Simulation summary

r2SCAN gives yttrium-doped wurtzite GaN (16.7% of cation sites) ((0001)-oriented film at +3% epitaxial strain, biaxial, one Ga40Y8N48 special quasirandom structure, uniform switching through the hexagonal layered (h-BN-type) phase) a P_s = ΔP/2 along the c axis of 107.2 μC/cm². r2SCAN gives boron-doped wurtzite Al0.75Sc0.25N (8.33% of cation sites) ((0001)-oriented film at -1% epitaxial strain, biaxial, one Al32Sc12B4N48 special quasirandom structure, uniform switching through the hexagonal layered (h-BN-type) phase) a P_s = ΔP/2 along the c axis of 124.6 μC/cm². r2SCAN gives scandium-doped wurtzite GaN (50% of cation sites) ((0001)-oriented film at +1% epitaxial strain, biaxial, one Ga24Sc24N48 special quasirandom structure, uniform switching through the hexagonal layered (h-BN-type) phase) a P_s = ΔP/2 along the c axis of 94.9 μC/cm². r²SCAN+rVV10 gives wurtzite-structure Ga0.75Sc0.25N with 6.25% anion-site occupancy by oxygen and 2.08% charge-compensating metal-site vacancies (0 GPa, one Ga35Sc12N45O3 quasirandom supercell, spatially uniform +P to −P switching through P6_3/mmc) a P_s = ΔP/2 along the c axis of 117.2 μC/cm², a mean anion travel with respect to the cation sublattice of 1.206 angstrom and a mean effective charge of an anion over its switching displacement of -2.91 e. PBEsol predicts that scandium-doped wurtzite GaN (33.3% of cation sites) ((0001)-oriented film at -1% epitaxial strain, biaxial, one Ga32Sc16N48 special quasirandom structure, uniform switching through the hexagonal layered (h-BN-type) phase) has a P_s = ΔP/2 along the c axis of 121.9 μC/cm². r²SCAN+rVV10 predicts that wurtzite ZnO with Mg on 66.7% of the cation sites ((0001) film at +1% biaxial strain, one quasi-random Mg32Zn16O48 cell, uniform polarization reversal through the layered hexagonal structure) has a P_s = ΔP/2 along the c axis of 73.0 μC/cm², a mean anion travel with respect to the cation sublattice of 1.059 angstrom and a mean effective charge of an anion over its switching displacement of -2.03 e. r2SCAN predicts that scandium-doped wurtzite GaN (25% of cation sites) ((0001)-oriented film at -1% epitaxial strain, biaxial, one Ga36Sc12N48 special quasirandom structure, uniform switching through the hexagonal layered (h-BN-type) phase) has a P_s = ΔP/2 along the c axis of 125.7 μC/cm². r²SCAN+rVV10 gives scandium-doped wurtzite GaN (4.17% of cation sites) (0 GPa, one Ga46Sc2N48 quasirandom supercell, spatially uniform +P to −P switching through P6_3/mmc) a P_s = ΔP/2 along the c axis of 132.4 μC/cm², a mean anion travel with respect to the cation sublattice of 1.271 angstrom and a mean effective charge of an anion over its switching displacement of -2.97 e. PBEsol gives yttrium-doped wurtzite Al0.83Sc0.17N (12.5% of cation sites) (0 GPa, one Al34Sc8Y6N48 quasirandom supercell, spatially uniform +P to −P switching through P6_3/mmc) a P_s = ΔP/2 along the c axis of 109.1 μC/cm². r2SCAN predicts that wurtzite-structure Al0.67Sc0.33N with 6.25% anion-site occupancy by oxygen and 2.08% charge-compensating metal-site vacancies (0 GPa, one Al31Sc16N45O3 quasirandom supercell, spatially uniform +P to −P switching through P6_3/mmc) has a P_s = ΔP/2 along the c axis of 107.1 μC/cm². LDA gives scandium-doped wurtzite AlN (29.2% of cation sites) (0 GPa, one Al34Sc14N48 quasirandom supercell, spatially uniform +P to −P switching through P6_3/mmc) a P_s = ΔP/2 along the c axis of 113.6 μC/cm². LDA predicts that wurtzite GaN with Sc on 33.3% of the cation sites (stress-free, one quasi-random Ga32Sc16N48 cell, uniform polarization reversal through the layered hexagonal structure) has a P_s = ΔP/2 along the c axis of 118.7 μC/cm². LDA gives scandium-doped wurtzite AlN (33.3% of cation sites) ((0001)-oriented film at -2% epitaxial strain, biaxial, one Al32Sc16N48 special quasirandom structure, uniform switching through the hexagonal layered (h-BN-type) phase) a P_s = ΔP/2 along the c axis of 123.2 μC/cm². r²SCAN+rVV10 gives scandium-doped wurtzite GaN (25% of cation sites) (0 GPa, one Ga36Sc12N48 quasirandom supercell, spatially uniform +P to −P switching through P6_3/mmc) a P_s = ΔP/2 along the c axis of 121.4 μC/cm², a mean anion travel with respect to the cation sublattice of 1.212 angstrom and a mean effective charge of an anion over its switching displacement of -3.00 e. LDA gives wurtzite GaN with Y on 4.17% of the cation sites (stress-free, one quasi-random Ga46Y2N48 cell, uniform polarization reversal through the layered hexagonal structure) a P_s = ΔP/2 along the c axis of 133.6 μC/cm². r2SCAN gives wurtzite AlN with B on 25% of the cation sites (stress-free, one quasi-random Al36B12N48 cell, uniform polarization reversal through the layered hexagonal structure) a P_s = ΔP/2 along the c axis of 144.8 μC/cm². LDA gives gadolinium-doped wurtzite AlN (8.33% of cation sites) ((0001)-oriented film at -3% epitaxial strain, biaxial, one Al44Gd4N48 special quasirandom structure, uniform switching through the hexagonal layered (h-BN-type) phase) a P_s = ΔP/2 along the c axis of 144.2 μC/cm². PBEsol gives polar orthorhombic (Pca21) ZrO2 ((001) film at +3% biaxial strain, uniform polarization reversal through the tetragonal structure) (remark: not checked against measurements; the tetragonal structure is no minimum here, so the path may pass by others) a P_s = ΔP/2 along the c axis of 41.4 μC/cm². r²SCAN+rVV10 predicts that w-AlN (ε = -1% (biaxial), (0001) film, collective wurtzite-to-wurtzite inversion via the layered-hexagonal geometry) has a P_s = ΔP/2 along the c axis of 139.8 μC/cm², a mean anion travel with respect to the cation sublattice of 1.210 angstrom and a mean effective charge of an anion over its switching displacement of -2.95 e. PBEsol gives wurtzite AlN with Zn on 8.33% of the cation sites and O on 8.33% of the anion sites (stress-free, one quasi-random Al44Zn4N44O4 cell, uniform polarization reversal through the layered hexagonal structure) a P_s = ΔP/2 along the c axis of 130.1 μC/cm². PBEsol gives scandium-doped wurtzite AlN (25% of cation sites) ((0001)-oriented film at -2% epitaxial strain, biaxial, one Al36Sc12N48 special quasirandom structure, uniform switching through the hexagonal layered (h-BN-type) phase) a P_s = ΔP/2 along the c axis of 127.9 μC/cm². r2SCAN predicts that wurtzite GaN with Sc on 8.33% of the cation sites ((0001) film at -2% biaxial strain, one quasi-random Ga44Sc4N48 cell, uniform polarization reversal through the layered hexagonal structure) has a P_s = ΔP/2 along the c axis of 138.2 μC/cm². r²SCAN+rVV10 predicts that wurtzite GaN doped with Sc (16.7% of all cation sites), with the dopants restricted to alternating c-planes (homogeneous ferroelectric switching via the layered hexagonal (h-BN-like) state, Ga40Sc8N48 supercell, zero external stress) has a P_s = ΔP/2 along the c axis of 126.4 μC/cm², a mean anion travel with respect to the cation sublattice of 1.250 angstrom and a mean effective charge of an anion over its switching displacement of -2.98 e. r2SCAN predicts that boron-doped wurtzite AlN (8.33% of cation sites) (0 GPa, one Al44B4N48 quasirandom supercell, spatially uniform +P to −P switching through P6_3/mmc) has a P_s = ΔP/2 along the c axis of 138.6 μC/cm². r²SCAN+rVV10 gives polar orthorhombic (Pca2_1) ZrO2, La on 6.25% of cation sites, compensating O vacancies on 1.56% of O sites, uncompensated O vacancies on 1.56% of O sites (zero stress, one Zr30La2O62 SQS supercell, coherent switching, oxygen moving across the cation planes, Pbcm pathway) (remark: not checked against measurements; an electronic state is unsure) a P_s = ΔP/2 along the c axis of 69.2 μC/cm². r2SCAN predicts that scandium-doped wurtzite AlN (41.7% of cation sites) (0 GPa, one Al28Sc20N48 quasirandom supercell, spatially uniform +P to −P switching through P6_3/mmc) has a P_s = ΔP/2 along the c axis of 104.7 μC/cm². LDA predicts that Pca2₁ Hf0.5Zr0.5O2 ((111) film, -2% biaxial strain, Hf16Zr16O64 SQS cell, homogeneous polarization switching via Pbcm with O crossing the cation planes) (remark: not checked against measurements) has a P_s = ΔP/2 along the c axis of 64.9 μC/cm².